Simulation summary

r2SCAN+rVV10//rev-vdW-DF2 predicts that CH$_{3}$C(CH$_{2}$)NH* → CH$_{3}$C(CH$_{2}$)N* + H* on the Si-terminated NiSi$_{2}$(111) surface (remark: the same calculation in rev-vdW-DF2 missed its lab check) has an activation energy (E$_{a}$) relative to the adsorbed reactant state of 1.30 eV.
r2SCAN gives the C$_\text{N}$–C$_\text{Si}$ complex in β-Si$_{3}$N$_{4}$ (charge +1, on the N site with 3 Si at 1.73 Å, atom: C with 1 C at 1.68 Å, 1 N at 1.82 Å and 2 Si at 1.93 Å, part of the defect) a net Bader charge on C in the ground state of -1.11 e.
LAK + Boltzmann transport with a constant mean free path gives V2B3 in Cmcm (r2SCAN structure, axes c < a < b) (remark: not checked against measurements) a relative resistivity change in a transverse magnetic field (orbital effect, averaged over three axes, B times mean free path of 100 T nm) of 2.0 %, a relative resistivity change in a transverse magnetic field (orbital effect, averaged over three axes, B times mean free path of 1000 T nm) of 46 %, an ordinary (orbital) longitudinal magnetoresistance averaged over three axes at a field–mean-free-path product of 100 T nm of 1.2 % and an ordinary (orbital) longitudinal magnetoresistance averaged over three axes at a field–mean-free-path product of 1000 T nm of 19 %.
optB88-vdW//rev-vdW-DF2 gives Ru(OH)* dissociation to RuO* + H* at the (0001) surface of ruthenium (remark: this method puts whole depositions too far uphill) a reaction energy at infinite separation of the adsorbed species of 0.14 eV.